DFT results

compound	space group	system	theory	result
Ba$_3$Mg$_2$Cu$_2$Bi$_4$	P-3m1, #164	-	PET-MAD-S 1.6 (machine-learned potential)	lowest optical phonon frequency at Γ (imaginary shown as negative) 33.03 cm⁻¹
RbMgTlF$_4$	I4mm, #107	under biaxial strain of +2.4% in the (001) plane	r2SCAN	lowest optical phonon frequency at Γ (imaginary shown as negative) 46.88 cm⁻¹; mean electronic dielectric constant ε$_∞$ 2.577; isotropically averaged refractive index n(λ → ∞) 1.605; n$_e$ − n$_o$ -0.045
Li$_4$ZnN$_2$	R-3m, #166	-	SevenNet-0 (machine-learned potential)	lowest optical phonon frequency at Γ (imaginary shown as negative) 188.6 cm⁻¹
Rb$_2$In$_2$PbSn	P4mm, #99	-	PBEsol	lowest optical phonon frequency at Γ (imaginary shown as negative) 31.14 cm⁻¹